[DFT-LDA] CsKS (100) in #129, d_slab = 7.6 Å: IP = 3.10 eV
[HISS] Cd2SnO4 in Pbam, (010) surface, 9.9 Å film: IP = 7.21 eV
[MGGAC] magnesium dicarbide (110) in #136, d_slab = 11.1 Å: IP = 6.85 eV
[GGA-PBEsol] Ba2SnBi2 (100) in #36, d_slab = 4.7 Å: IP = 3.83 eV